a-InZnO (In:Zn = 1:3), O atom (bonded to 1 In and 4 Zn; to 1 In and 3 Zn without the defect; 3.74 Å from the defect) at an O vacancy holding one H (charge -1; as H on metal; the missing O was bonded to 1 In and 3 Zn; nearest metals Zn at 1.9 Å, Zn at 2.1 Å, Zn at 2.1 Å, In at 2.2 Å and Zn at 3.1 Å) / LAK on r2SCAN geometries (remark: such values missed their lab check; a learned potential made the glass; it may ionize in a larger cell; metals trap two of the electrons, and in HSE06 such forms are almost never as stable as charge +1; the sign means little, as η is near 1) / ¹⁷O quadrupole coupling C_Q (eQV_zz/h) -1.39 MHz
(2×1) reconstruction of clean Si(001), band of the antisymmetric Ge-H stretch of GeH2 bonded to Ge (mixed with the antisymmetric Ge-H stretch of GeH2 bonded to two Ge; one mode per cell) at the reacting site after the step Ge2H6(g) → Ge2H5* + H* (at the two atoms of one dimer (bare Ge and bare Ge)), 2.4 nm² cell / DFT-PBEsol (remark: not checked against measurements; the product may have lower forms; rough, from few k-points) / infrared intensity per cell, sum of the two in-plane polarizations 43 km/mol
Mo(110)-(2×1) with 0.5 ML of O in threefold hollow sites, C atom (bonded to 3 H and C; one of 4 alike) of intact adsorbed Si(OEt)4, coverage 0.89 per nm² / r2SCAN on r2SCAN+rVV10 geometries (remark: at best metastable, as a reacted form is lower) / C Bader charge (ground state) 0.02 e / peak-to-peak variation of the initial-state carbon 1s shift among like atoms 0.41 eV
lanthanum interstitial in amorphous Ru72B28, relaxed from the largest voids, mean over sites / DFT-r2SCAN (remark: this method missed its lab check; a learned potential made the glass; some hops end in hardly any well; other atoms move most in some hops; single hops understate the barrier to diffusion) / lowest single-hop migration barrier 2.68 eV
amorphous HfO2 with 6.7 OH per nm², Si atom (bonded to O and 3 C) of intact adsorbed SiMe3(OH), coverage 0.84 per nm² / HSE06 ΔSCF on r2SCAN+rVV10 geometries (remark: not checked against measurements; one small patch, and a learned potential made the glass) / core-level Si 2p3/2 binding-energy shift (relative to Si bonded to O and 3 C in gaseous SiMe3(OH)) -0.68 eV
the reaction HCOOH* + F* → HCOO* + HF* on Rh(111) precovered with 9.9 F per nm², 1.01 nm² cell / r2SCAN+rVV10//rev-vdW-DF2 (remark: the same calculation in rev-vdW-DF2 missed its lab check on clean surfaces' barriers; an adsorbed state may be short-lived; only an estimate, as no saddle converged; the slab's lower magnetic state isn't used) / reverse activation barrier from the separately adsorbed products 1.31 eV
transition state of the gas-phase oxidative addition Ir(hfac)(CO)2 + HCl → IrH(hfac)Cl(CO)2, singlet path; hfac: hexafluoroacetylacetonate / ωB97X-D3(BJ) / magnitude of the imaginary vibrational frequency 741 cm-1 / q_Hirshfeld (first reactant fragment) 0.13 e
ordered In0.25Al0.75P (P-43m, #215), point defect Pd_{i}, an ordered alloy / G0W0 from r2SCAN + r2SCAN relaxation energies (remark: a lower state may be missing; less sure for a partly filled d or f shell; the host's gap may be too narrow; not converged with the cell's size; not checked against measurements) / donor level (+1/0) above E_v 0.26 eV
wurtzite GaN (P63mc), Fe on Ga's site next to interstitial Be, charge +2, spin 5/2, about Cs symmetry, nucleus: N with 1 Fe at 1.95 Å and 3 Ga at 1.95 to 1.96 Å, 1.95 Å from the atom with the most spin, mean of 2 alike / DFT-HSE06 / isotropic ¹⁴N hfcc 4.89 MHz / axial part b of the ¹⁴N hyperfine interaction (A∥ = a_iso + 2b) 1.05 MHz / ¹⁴N nuclear quadrupole coupling constant -0.57 MHz / asymmetry parameter of the electric-field-gradient (EFG) tensor 0.03 / Voronoi spin population of the atom 0.182 electrons / l = 0 projected spin population in the atom's PAW sphere 0.010 electrons
hydroxylated α-cristobalite SiO2(101) (single silanols, 4.9 OH/nm²), band of the antisymmetric N-C stretch of CH3 bonded to N (the higher in wavenumber of 2 such; one mode per cell) at the reacting site after the step O-H* + SiMe2(NMe2)2 → O-SiMe(NMe2)2* + CH4, 1.6 nm² cell / DFT-PBEsol (remark: not checked against measurements; the product may have lower forms; rough, from few k-points) / infrared intensity per cell, sum of the two in-plane polarizations 41 km/mol
In(CH3)3 adsorbate on the bare Ag(111) surface, coverage 0.87 per nm², intact / r2SCAN+rVV10 / surface distortion energy 0.01 eV / deformation energy of the adsorbate 0.26 eV / interaction energy between the distorted adsorbate and distorted surface -1.32 eV / nonlocal vdW term of the adsorption energy -0.52 eV
reaction NiCp(NO)* → Ni(Cp)* + NO* on Si-terminated NiSi2(111) precovered with 7.8 Cl per nm², 1.15 nm² cell / harmonic transition-state theory on RPBE//rev-vdW-DF2 (remark: the surface itself rearranges; the layer rearranges into a higher form than its reference, and a lower one may exist; any barrier to entering the layer is left out; only an estimate, as no saddle converged; may be too fast, as any rise to the separated fragments isn't counted) / log10(reaction probability per collision from the gas) at 300 °C, site blocking by the layer ignored -32.1
the gas-phase abstraction Pt(CH3)3Cp + NH2 → Pt(CH2)(CH3)2Cp + NH3 / ωB97M-V//ωB97X-D3(BJ) / Eckart-barrier tunneling enhancement factor at the highest saddle point at 100 °C 6.6 / Eckart-barrier tunneling enhancement factor at the highest saddle point at 200 °C 3.2 / Eckart-barrier tunneling enhancement factor at the highest saddle point at 300 °C 2.2 / Eckart-barrier tunneling enhancement factor at the highest saddle point at 400 °C 1.8
ordered Hf0.5Zr0.5O2 (Pc, #7), V_{O}–Sc_{Hf} center, polar orthorhombic phase, Hf and Zr in alternate (001) planes, charge 0, spin 1/2, on the O site with 2 Hf and 1 Zr at a mean 2.11 Å, about C1 symmetry, nucleus: Sc with 6 O at 2.11 to 2.29 Å, part of the defect, 3.91 Å from the atom with the most spin / r2SCAN on HSE06 geometries (remark: transition-metal guests' couplings missed their lab check) / isotropic component of the ⁴⁵Sc hyperfine interaction 103 MHz / ⁴⁵Sc dipolar hyperfine coupling constant T (A_∥ = a_iso + 2T) 12.7 MHz
glassy LaAlO3, reaction Al-O + NH3 → Al-NH2 + H-O of one molecule with one Al-O bond, at one 1.78 Å bond picked for a low transition state and for a low product, with the attacked Al bonded to 4 O, and the leaving O to 3 Al and 1 La at angles of 91°, 92° and 175° to the bond / transition-state theory on r2SCAN+rVV10 (remark: not checked against measurements; a learned potential made the glass; other bonds change too; the search is unsure in glasses with a metal; no tunnelling or back reaction) / intrinsic rate constant at 400 °C with the molecule in place at the bond (log10 of the value in s⁻¹) 7.4 / log10 of the rate in s⁻¹, normalized per bond, at the equilibrium gas loading for 1 bar and 400 °C 4.5 / intrinsic rate constant at 900 °C with the molecule in place at the bond (log10 of the value in s⁻¹) 9.9 / log10 of the rate in s⁻¹, normalized per bond, at the equilibrium gas loading for 1 bar and 900 °C 4.5
SiHCl3 adsorbed on Si-terminated TaSi2(10-12) precovered with 17.7 Ta per nm², 1.53 nm² cell / rev-vdW-DF2 (remark: an adsorbed state may be short-lived; it may split as it lands; the layer has a lower arrangement that the search missed) / net Bader charge of the adsorbate -0.23 e / adsorbate-induced work function change -0.55 eV / largest harmonic frequency of the adsorbed species 2185 cm-1